Computed values

Q: What does HSE06 hybrid DFT give for LiScNiSi (space group F-43m) (+2.4% biaxial strain in the (001) plane, other dimensions held)?
A: The theoretical smallest direct gap is 1.253 eV, the energy relative to the unstrained cell is 12.22 meV/atom and the mean in-plane stress, positive in tension is 5.882 GPa.

Task: estimate the DFT (PBEsol) result for Al6PAs3Sb2 (space group P-4m2).
Answer: formation energy -0.32 eV/atom

Task: estimate the PBEsol+SOC result for Sb3Se2 (space group R-3m) ((0001) in-plane biaxial strain of -3.6%).
Answer: density of states within about 0.2 eV of the Fermi level 0.474 states/eV per atom and mean in-plane stress, positive in tension -2.450 GPa

Task: estimate the SevenNet-l3i5 (machine-learned potential) result for Ir4N (space group Pm-3m).
Answer: elastic constant C11 413.9 GPa, elastic constant C12 288.3 GPa and elastic constant C44 -26.21 GPa

Task: estimate the HSE06 hybrid DFT result for Rb2SiF2Cl4 (space group C2/m).
Answer: mean distance from the Si site to its 2 nearest neighbours 1.645 Å

Task: estimate the PET-OMAD-S+D3(BJ) (machine-learned potential) result for Al4Se3S (space group Cm).
Answer: volume 22.6 Å³/atom

Q: What does SOGGA give for In4Ni4BiSb3 (space group P-43m)?
A: The density of states within about 0.4 eV of the Fermi level is 0.417 states/eV per atom and the energy of mixing from InNiSb and InNiBi in the F-43m structure is 1.883 meV/atom.

Task: estimate the DFT (PBEsol) result for MgZnK2F6 (space group Fm-3m).
Answer: lowest optical phonon at the zone centre (negative if imaginary) 63.72 cm⁻¹, mean electronic relative permittivity 2.240, long-wavelength refractive index (mean over directions) 1.497 and birefringence (extraordinary less ordinary index) 0.000